[GW (G0W0@HSE06)] SrCaPb (space group Pnma), start: HSE06: theoretical Eg = 0.80 eV
[DD-r²SCANH with spin-orbit coupling] KSbF6 (space group Ia-3): theoretical Eg = 12.33 eV
[hybrid DFT (HSE06)] Na3HTe (space group Pm-3m): theoretical Eg = 3.53 eV
[DFT (r2SCAN)] LaPtAl (space group I41md): theoretical Eg = 0.00 eV